Calculations on ZrHfFeLiO6 (No. 146) with hybrid DFT (HSE06) yield a calculated band gap of 3.90 eV.
With SCAN+rVV10, we obtain for Ca3Sc3Si2TaO14 (No. 150) a calculated smallest direct gap of 5.046 eV.
With hybrid DFT (HSE06), we obtain for Al5Ni2Co2Pt (No. 160) (remark: doubtful: it includes the strain energy of another functional's geometry) an energy of formation of -0.80 eV/atom.
Calculations on Rh3Nb (No. 194) with DFT-PBEsol yield a density of states within about 0.2 eV of the Fermi level of 0.625 states/eV per atom, a shear modulus (Hill average) of 148.6 GPa, a Young's modulus (Hill average) of 379.2 GPa, an elastic constant C11 of 491.2 GPa, an elastic constant C12 of 179.2 GPa and an elastic constant C13 of 164.8 GPa.